{"compound": "ScHfIr4Si2", "space_group": "Amm2", "method": "r2SCAN", "bare Drude plasma energy [eV]": 3.44, "minimum unscreened plasma energy over polarizations [eV]": 2.60, "energy of the lowest-lying plasmon [eV]": 21.73, "total solar absorptance of an opaque surface [%]": 45, "VLT (10 nm film) [%]": 23, "hyperbolic bandwidth [eV]": 0.00}
{"compound": "hafnium tetrafluoride", "space_group": "I4_1/amd", "method": "r2SCAN", "mean atoms-in-molecules (AIM) charge on Hf [e]": 2.94, "mean atoms-in-molecules (AIM) charge on F [e]": -0.73}